Calculated properties

With r²SCAN+rVV10, we obtain for a surface O atom (bonded to 2 Hf, and to Hf of the adsorbate; 0.8 Å below the adsorbate-free surface's top heavy atom) beside reacted Hf(NEtMe)4 (turned into C12H33HfN4 (with H from the slab, on O)) on amorphous HfO2 with 6.7 OH groups/nm² (0.42 nm⁻² coverage) (remark: one small patch, and a learned potential made the glass; other products may be lower) a shortest bond length O-Hf of 2.05 Å, a longest bond length O-Hf of 2.17 Å and a bond length O-Hf (to the adsorbate) of 2.14 Å.